First-principles data

1. cluster of 3 Co atoms on Si(110) terminated by a single H on each top Si atom, lowest form found, including any reaction with the surface: DFT (PBEsol) (remark: the same calculation in r2SCAN+rVV10 missed its lab check; it reacts with the surface, and a lower structure may well be missing) energy gain per atom on clustering of isolated adatoms (positive if clustering is favorable) 0.60 eV, E_f/atom, referenced to the bulk metal 0.90 eV, binding energy per atom relative to free atoms (positive = bound) 4.92 eV
2. 2-atom Ag cluster on TiN(111) capped by 1 ML F occupying the N sites of the following layer, lowest form found, unreacted with the surface: RPBE (remark: the same calculation in r2SCAN+rVV10 missed its lab check; an idealized termination) energy gain per atom on clustering of isolated adatoms (positive if clustering is favorable) 0.78 eV, energy required to detach a single atom from the cluster onto the bare surface as an isolated adatom 1.56 eV, E_f/atom, referenced to the bulk metal 1.22 eV, binding energy per atom relative to free atoms (positive = bound) 0.79 eV
3. 3-atom ruthenium cluster on the α-cristobalite SiO2(101) surface functionalized with 4.9 Si-CH3 groups/nm², lowest form found, unreacted with the surface: r2SCAN+rVV10 (remark: this method missed its lab check; rests on an intact structure that is metastable against reacting with the surface) energy gain per atom on clustering of isolated adatoms (positive if clustering is favorable) 1.79 eV, E_f/atom, referenced to the bulk metal 4.08 eV, binding energy per atom relative to free atoms (positive = bound) 2.59 eV